DFT results

r2SCAN predicts that CaTiO3 (calcium titanium oxide) [R3c, No. 161] has a hydrostatic piezoelectric coefficient d_h of 27.5 pC/N, a lowest eigenvalue of the piezoelectric strain tensor d_3jk (field along polar axis 3) of -1.2 pC/N, a largest shear piezoelectric strain constant of 74.8 pC/N and a largest squared coupling factor of the thickness-shear mode of 36.4 %. r2SCAN gives 2H-SiC [P63mc] a hydrostatic piezoelectric coefficient d_h of 0.1 pC/N, a lowest eigenvalue of the piezoelectric strain tensor d_3jk (field along polar axis 3) of -0.2 pC/N, a largest shear piezoelectric strain constant of 0.7 pC/N and a largest squared coupling factor of the thickness-shear mode of 0.1 %. r2SCAN gives RbNbO3 (rubidium niobate) [P4mm, No. 99] a hydrostatic piezoelectric coefficient d_h of 21.2 pC/N, a lowest eigenvalue of the piezoelectric strain tensor d_3jk (field along polar axis 3) of -6.2 pC/N, a largest shear piezoelectric strain constant of 39.4 pC/N and a largest squared coupling factor of the thickness-shear mode of 12.7 %. r2SCAN gives NaTaO3 [R3c] a hydrostatic piezoelectric coefficient d_h of 13.8 pC/N, a lowest eigenvalue of the piezoelectric strain tensor d_3jk (field along polar axis 3) of -5.9 pC/N, a largest shear piezoelectric strain constant of 45.3 pC/N and a largest squared coupling factor of the thickness-shear mode of 15.5 %.